Within r2SCAN, tetragonal UPa2Si (I4/mcm) is found to have a volume of 21 Å³/atom.